Formula	Space group	Case	Method	Remark	Result
β-Si3N4(0001) with 6.0 OH/nm² and 6.0 NH/nm²	-	band of the N-H stretch of hydrogen-bonded NH bonded to two Si (one mode per cell) at the reacting site after the step O-H* + HfCl4 → O-HfCl3* + HCl, simulation cell of 1.5 nm²	rev-vdW-DF2	the product may have lower forms	mean length of the bonds involved in the stretch 1.025 Å
Ru2Al3	#139	vacancy-assisted potassium migration, Ru sublattice, paired with V_Ru, rich limits at the elemental references or the onset of spontaneous vacancy formation, other compounds not considered	RPBE on r²SCAN geometries	the same calculation in r2SCAN missed its lab check; may not be converged with the cell's size; diffusion in real samples may be far faster	E_a for diffusion, equilibrium c_v, Ru-rich 4.39 eV; E_a for diffusion, equilibrium c_v, Al-rich 2.70 eV
CH3C(O)CHCHCHCH* + O* -> CH2C(O)CHCHCHCH* + OH* on Pt (111)	-	-	rev-vdW-DF2	the barrier may be too low, as DFT didn't follow the whole path	length of the breaking C-H bond in the transition state 1.55 Å; H-O separation at the saddle point for the nascent bond 1.12 Å; TS imaginary mode frequency with a frozen slab (absolute value) 465 cm⁻¹; q_ads(TS), net Bader charge -0.84 e; zero-point energy contribution to the forward activation barrier -0.14 eV
Si(100)-(2×1) surface with every surface dimer terminated by one F per atom	-	etch step (*Si)SiF3 + Br(g) → *Si• + SiBrF3(g) (Br• breaking the last Si-Si back bond; once the site has reacted with 2 F2), cell area 1.18 nm²	transition-state theory on HSE06-D3(BJ)//r²SCAN+rVV10 with a ωB97M-V cluster correction	r2SCAN+rVV10 missed its lab check on barriers; a barrierless path may exist; its electronic state is in doubt; semilocal DFT tends to lower or remove radicals' barriers	log10 of the rate constant (s⁻¹) from the adsorbed state at 25 °C 2.0; log10 of the rate constant (s⁻¹) from the adsorbed state at 250 °C 6.4
a Ga vacancy near the interface of Al2O3 on Ga-terminated GaAs(001)	-	6.1 Å into the GaAs from interface 1, the upper cation-terminated (001) face of GaAs against Al2O3, at a site bonded to 4 As	r2SCAN	one site in one model; not converged with the cell's size; a broken-symmetry spin state; the same calculation in HSE06 missed its lab check	effective U for charge state -2 0.40 eV
a-InGaO (In:Ga = 1:5)	-	Ga atom (bonded to 4 O; 3.33 Å from the defect) at an O vacancy holding one H (charge -1; as H on metal; the missing O was bonded to 4 Ga; nearest metals Ga at 1.4 Å, Ga at 1.8 Å, Ga at 2.3 Å, Ga at 2.5 Å and Ga at 3.3 Å)	r2SCAN	not checked against measurements; a learned potential made the glass; it may ionize in a larger cell; metals trap two of the electrons, and in HSE06 such forms are almost never as stable as charge +1; without the cell's charged background, about 0.2 eV higher per unit of positive charge; with the core hole its sign may differ	initial-state chemical shift of the Ga 1s binding energy from its mean in the defect-free film 0.20 eV; Ga 1s binding energy shift in the initial-state approximation, relative to the same atom without the defect -0.23 eV
surface reaction CH3CH2OH_ads → CH3CH2O_ads + H_ads on Ir(111) with 2.9 × 10¹⁴ cm⁻² of preadsorbed PF3	-	A = 1.03 nm²	optB88-vdW//rev-vdW-DF2	not checked against measurements	reaction energy relative to isolated adsorbed species, without coadsorbate interactions 0.18 eV
(01-12) surface of α-AlF3 at its hexacoordinate site	-	ligand transfer F* + SiHCl(CH3)2 → H* + SiFCl(CH3)2, which hands H to a top Al atom (originally bonded to 6 F), cell area 1.92 nm²	ωB97M-V//r²SCAN+rVV10	r2SCAN+rVV10 missed its lab check on barriers; a higher saddle may lie on the way; a lower path may exist; the barrier may be largely the molecule's release from another site	ΔE‡ relative to the adsorbed state 1.07 eV; relative energy of the transition state, with the separated reactants as zero -0.03 eV; transition-state energy relative to the adsorbed products 0.95 eV; maximum energy climb along the path through desorption, from any state to a later one 1.57 eV
the reaction SiH2Cl2* → SiH2Cl* + Cl* on Si-terminated TaSi2(10-12) precovered with 7.9 Br per nm²	-	1.53 nm² cell	harmonic transition-state theory on r²SCAN+rVV10//rev-vdW-DF2	the same calculation in rev-vdW-DF2 missed its lab check on clean surfaces' barriers; the layer has a lower arrangement that the search missed; the surface itself rearranges; the layer rearranges into a higher form than its reference, and a lower one may exist; may include a further rebuilding of the surface; only an estimate, as no saddle converged	log10(s_r) at 300 °C, with s_r the reactive sticking coefficient without blocking by the layer -24.3
cadmium selenide	#186	wurtzite, uniaxial tension along [0001], all other stress components relaxed	RPBE	-	σ_true at 1% tensile strain 0.53 GPa; σ_true at 2.5% tensile strain 1.33 GPa; σ_true at 5% tensile strain 2.64 GPa; σ_true at 7.5% tensile strain 3.84 GPa; σ_true at 10% tensile strain 4.82 GPa; σ_true at 12.5% tensile strain 5.32 GPa
single Bi adatom on the Ag(100) surface	-	-	r²SCAN+rVV10	this method missed its lab check on metal adatoms	adsorption energy relative to the free atom (negative = bound) -2.864 eV
interstitial H near the interface of amorphous La2O3 on amorphous HfO2	-	0.1 Å into the amorphous La2O3 from interface 1, bonded to 1 O at charge +1, bonded to 1 Hf + 2 La at charge -1	r2SCAN	one site in one model; the H stays a proton, with its electrons on the stack's own atoms; the same calculation in HSE06 missed its lab check	effective U for charge state 0 -2.12 eV
Ba-substituted polar orthorhombic HfO2 with Ba on 6.25% of cation sites and 3.12% of the O sites vacant to compensate it	-	Hf30Ba2O62 SQS supercell, one configuration, matched to the polar phase's (111) plane at 0% biaxial strain, own lowest-energy orientation	r²SCAN+rVV10	not checked against measurements	ΔE vs. polar Pca21 film 0.0 meV per formula unit
wet-etch cleavage of the Si-C bond of SiF3-CH2F by HF2⁻ in water (cluster stand-in for an as-deposited or plasma-exposed low-k film)	-	3 additional explicit water molecules, 1 M etchant, associative mechanism	r²SCAN-D4/SMD//B3LYP-D4	this method missed its lab check; no saddle was found, so a constrained structure stands in for it	ΔG‡(TS1) vs. separated reactants (Si–F formation + H transfer, 25 °C) 26.0 kJ mol⁻¹
reaction 5 TiCpCl3(g) + 27 SiHCl3(g) → Ti5Si3(s) + 24 SiCl4(g) + 5 CpH(g) + 11 H2(g)	-	-	CCSD(T) with measured sublimation enthalpies and rev-vdW-DF2's formation energy of the solid	-	298 K reaction enthalpy 5.18 eV
Al(N(CH3)2)2 adsorbed on Al/Cu-terminated θ-CuAl2(101)	-	-	optB88-vdW//rev-vdW-DF2	the same calculation in rev-vdW-DF2 missed its lab check	ΔE_f [Al(s), CH4(g), NH3(g), H2(g) reference] 1.53 eV